## CdMgRbCsSb₂ (Pmm2, no. 25), 1:1 superlattice
DFT (PBEsol) results
elastic Debye temperature: 160.0 K

## KNaCd2Sb2 (P-3m1)
WC results
density of states within about 0.4 eV of the Fermi level: 0.144 states/eV per atom

## antifluorite magnesium methanide
hybrid DFT (HSE06) results
computed band gap: 1.45 eV

## PbAt₂, ultrathin sheet, double layer, interlayer rotation 180°, At at the Pb top site
r²SCAN+rVV10 results
lattice constant a: 4.607 Å
mean distance to the nearest neighbour: 3.313 Å
height between the outermost atoms: 11.23 Å
spacing of the two layers' centres: 7.285 Å

## HfZrTiRuN4 (Pm), 2 + 2 superlattice
DFT (r2SCAN) results
density of states within about 0.4 eV of the Fermi level: 0.245 states/eV per atom

## PdV₂ (P4/nmm, no. 129)
DFT (PBEsol) results
density of states within about 0.4 eV of the Fermi level: 0.937 states/eV per atom

## GaAlZnV (I4̄m2, no. 119), 3:3 superlattice
DFT (r2SCAN) results
formation energy: -0.17 eV per atom

## MgZnO2 (P3m1), 1 + 1 superlattice
hybrid DFT (HSE06) results
volume: 11.9 Å³ per atom

## Sr2Pt6BC (P4mm), 1 + 1 superlattice
PET-OMAD-S (machine-learned potential) results
formation energy: -0.40 eV per atom

## Fe₃PdPt (I4mm, no. 107)
EAM (force field) results
volume: 12.4 Å³ per atom

## In₄RhPt (Pmmn, no. 59), 2:2 superlattice
PBEsol+DMFT results
computed band gap: 0.00 eV

## VCaSrO₃ (P2/c, no. 13), 2:2 superlattice
MACE-MPA-0 (machine-learned potential) results
remark: not the ground state
shear modulus (Hill average): 76.79 GPa
Young's modulus (Hill average): 189.3 GPa
Poisson's ratio (Hill average): 0.233
longitudinal speed of sound in a polycrystal: 6.959 km/s
transverse speed of sound in a polycrystal: 4.106 km/s
elastic Debye temperature: 565.1 K